Simulation summary

Compound & Symmetry & Case & Functional & Remark & Quadrupole coupling eQVzz/h of ⁴⁷Ti [MHz] & Net spin on the atom (in its Voronoi cell) [electrons] \\
\hline
anatase TiO$_{2}$ & I4$_{1}$/amd & point defect $\mathrm{Mg_{Ti}}$, charge -1, spin 1/2, about C2v symmetry, nucleus: Ti with 6 O at 1.84 to 2.07 Å, 2.07 Å from the atom with the most spin, mean of 2 alike & r2SCAN on HSE06 geometries & this charge is never the stable one & 16.4 & -0.025 \\